Computed values

| Crystal | Case | Functional | Remark | Result |
|---|---|---|---|---|
| reaction of aqueous OH⁻ and N(CH₃)₄⁺ with SiH₂(SiH₃)-H that breaks its Si-H bond (a cluster representing silicon) | explicit solvation by 3 extra waters, 1 molar etchant in preassociated form, associative channel | ωB97M-V/SMD//B3LYP-D4 | this method missed its lab check; the change with temperature is unreliable | free energy of activation ΔG_act (80 °C, max. rise from reactants or any prior minimum) 73.4 kJ/mol; log10 of the Eyring rate constant per bond (s⁻¹) at 80 °C and 1 M preassociated etchant 2.0 |
| NiCl₂* + H* → NiCl* + HCl* on Al/Ni-terminated NiAl(110) with 12.8 H/nm² precoverage | periodic surface cell of 0.94 square nanometres | harmonic transition-state theory on rev-vdW-DF2 | this method missed its lab check on clean surfaces' barriers; the layer rearranges into a higher form than its reference, and a lower one may exist | base-10 logarithm of the per-site forward rate constant in s⁻¹ at 200 °C and unit coverages 3.6; base-10 logarithm of the per-site forward rate constant in s⁻¹ at 300 °C and unit coverages 5.6; base-10 logarithm of the per-site forward rate constant in s⁻¹ at 400 °C and unit coverages 6.9; log10 of the backward rate constant in site⁻¹ s⁻¹ at 300 °C and unit coverages 10.8 |